Calculated properties

Q: What does r2SCAN+rVV10 give for a (10-11)-oriented surface of TeSe (P3121)?
A: The surface energy σ is 0.26 J/m².